Calculated properties

Calculations on a neutral Pd_Bi center in BiCaPd₃ [Imma, No. 74] (30-atom supercell, referenced to the pure elements) with OFR2 (remark: doubtful: it includes the strain energy of another functional's geometry) yield a formation energy E_f of 0.74 eV.

Calculations on a neutral Cu_In center in AlCuIn₄O₈ [F4̄3m, No. 216] (28-atom supercell, referenced to the pure elements) with DFT-HSE06 (remark: doubtful: it includes the strain energy of another functional's geometry) yield a formation energy E_f of 1.55 eV.

With DFT-r2SCAN, we obtain for a neutral Sn_In center in Ga₂In₂O₈Sn [C2/m, No. 12] (39-atom supercell, referenced to the pure elements) a formation energy E_f of 1.22 eV.

Calculations on a neutral V_S center (site 7 of 9) in S₉SeTa₂W₃ [R3m, No. 160] (45-atom supercell, referenced to the pure elements) with r2SCAN+rVV10 yield a formation energy E_f of 3.13 eV.

Calculations on a neutral Pᵢ center in LaO₄P [P6₂22, No. 180] (36-atom supercell, referenced to the pure elements) with DFT (LDA) (remark: doubtful: it includes the strain energy of another functional's geometry) yield a formation energy E_f of 3.24 eV.

Calculations on a neutral Mg_Ru center in Mg₂RuSn [P6₃/mmc, No. 194] (32-atom supercell, referenced to the pure elements) with DFT-PBEsol yield a formation energy E_f of 0.64 eV.

With DFT-HSE06, we obtain for a neutral Nb-on-Ta antisite (site 2 of 2) in TaNb2CN2 [P3m1] (48-atom cell, from the pure elements) (remark: doubtful: it includes the strain energy of another functional's geometry) a formation energy E_f of -0.06 eV.

With SCAN, we obtain for a neutral Al_Sc center in AlN₄Sc₂Y [R3̄m, No. 166] (32-atom supercell, referenced to the pure elements) (remark: doubtful: it includes the strain energy of another functional's geometry) a formation energy E_f of 2.31 eV.

With SevenNet-0 (machine-learned potential), we obtain for a neutral V_Sn center (site 6 of 6) in CdO₈Sn₆Zn [Pm, No. 6] (32-atom supercell, referenced to the pure elements) (remark: doubtful: it includes the strain energy of another functional's geometry) a formation energy E_f of 1.91 eV.

With DFT-HSE06, we obtain for a neutral In interstitial in RhIn2S4 [Imma] (28-atom cell, from the pure elements) (remark: doubtful: it includes the strain energy of another functional's geometry) a formation energy E_f of 0.69 eV.

With DFT-r2SCAN, we obtain for a neutral V_Ta center in Co₂NiTa [P4/mmm, No. 123] (32-atom supercell, referenced to the pure elements) a formation energy E_f of 3.47 eV.

With DFT-PBEsol, we obtain for a neutral V_Cu center (site 3 of 3) in Al₆Cu₃Ni [P3m1, No. 156] (30-atom supercell, referenced to the pure elements) a formation energy E_f of 0.75 eV.

Calculations on a neutral V_In center in CuIn₄Mg [I4/mcm, No. 140] (24-atom supercell, referenced to the pure elements) with DFT-HSE06 (remark: doubtful: it includes the strain energy of another functional's geometry) yield a formation energy E_f of 0.65 eV.

Calculations on a neutral Pᵢ center in Mo₂P₃ [P6̄m2, No. 187] (35-atom supercell, P-rich conditions) with SevenNet-0 (machine-learned potential) yield a formation energy E_f of 0.63 eV.

With DFT-HSE06, we obtain for a neutral V_N center (site 2 of 3) in Al₂As₂In₃N₃ [Cm, No. 8] (30-atom supercell, referenced to the pure elements) (remark: doubtful: it includes the strain energy of another functional's geometry) a formation energy E_f of 2.27 eV.

Calculations on a neutral Ag vacancy (site 1 of 2) in MgAg2MnO4 [P2/m] (32-atom cell, from the pure elements) with DFT-HSE06 (remark: doubtful: it includes the strain energy of another functional's geometry) yield a formation energy E_f of 2.24 eV.

Calculations on a neutral V_Ni center (site 4 of 4) in Hf₂Ni₉Pd [P4/mmm, No. 123] (48-atom supercell, referenced to the pure elements) with SevenNet-l3i5 (machine-learned potential) yield a formation energy E_f of 1.20 eV.

Calculations on a neutral V_Si center (site 6 of 6) in C₂Ge₂Si₃Sn [P3m1, No. 156] (48-atom supercell, referenced to the pure elements) with DFT-PBEsol yield a formation energy E_f of 1.44 eV.

With WC, we obtain for a neutral V_Mg center (next to 3 S and 1 Se) in Mg₂S₄SeZn₃ [Cm, No. 8] (30-atom supercell, referenced to the pure elements) (remark: doubtful: it includes the strain energy of another functional's geometry) a formation energy E_f of 5.54 eV.

With DFT-PBEsol, we obtain for a neutral Teᵢ center in Na₆OTe₂ [P3̄m1, No. 164] (27-atom supercell, referenced to the pure elements) a formation energy E_f of 1.16 eV.

With DFT-PBEsol, we obtain for a neutral Moᵢ center in AlMoO₈Sr₄ [Cmmm, No. 65] (28-atom supercell, referenced to the pure elements) a formation energy E_f of 8.31 eV.

Calculations on a neutral V_Fe center in Al₈EuFe₄ [I4/mmm, No. 139] (26-atom supercell, referenced to the pure elements) with DFT-PBEsol yield a formation energy E_f of 1.96 eV.

With DFT-r2SCAN, we obtain for a neutral V_Au center (11-fold site) in AlAu₅Mg [P4/mmm, No. 123] (28-atom supercell, referenced to the pure elements) (remark: doubtful) a formation energy E_f of 0.89 eV.

Calculations on a neutral Sc vacancy in YScPd [P31m] (27-atom cell, from the pure elements) with DFT-HSE06 (remark: doubtful: it includes the strain energy of another functional's geometry) yield a formation energy E_f of 1.75 eV.

With PET-MAD-S 1.6 (machine-learned potential), we obtain for a neutral V_Pt center (next to 4 Ag and 8 Pt) in Ag₅Pt₃ [P4/mmm, No. 123] (32-atom supercell, Pt-rich conditions) a formation energy E_f of 0.90 eV.

Calculations on a neutral V_Ag center in Ag₂P₄Sr₃Zn₂ [P3̄m1, No. 164] (33-atom supercell, referenced to the pure elements) with MACE-MPA-0 (machine-learned potential) yield a formation energy E_f of 0.38 eV.

Calculations on a neutral Ge_Sn center (next to 4 C) in C₄Ge₂Si₃Sn₃ [Cm, No. 8] (36-atom supercell, referenced to the pure elements) with PET-MAD-S 1.6 (machine-learned potential) yield a formation energy E_f of 0.81 eV.

Calculations on a neutral Au interstitial in Sr2Pd4AuGa3 [P-4m2] (30-atom cell, from the pure elements) with r2SCAN+SOC (remark: doubtful: it includes the strain energy of another functional's geometry) yield a formation energy E_f of 0.17 eV.

Calculations on a neutral V_Ge center in GeIrTi [Pnma, No. 62] (24-atom supercell, referenced to the pure elements) with DFT-r2SCAN yield a formation energy E_f of 2.19 eV.

With DFT-r2SCAN, we obtain for a neutral Cu_Pt center in Al₂CuPt₂Ru [P4̄m2, No. 115] (24-atom supercell, referenced to the pure elements) a formation energy E_f of 1.54 eV.

Calculations on a neutral V_Sn center in MgPd₄ScSn₂ [R3̄m, No. 166] (32-atom supercell, referenced to the pure elements) with DFT-PBEsol yield a formation energy E_f of 2.62 eV.

Calculations on a neutral V_Ti center (next to 8 Al and 4 Ti) in Al₆TaTi₅ [Cmmm, No. 65] (36-atom supercell, referenced to the pure elements) with DFT-HSE06 (remark: doubtful: it includes the strain energy of another functional's geometry) yield a formation energy E_f of 2.21 eV.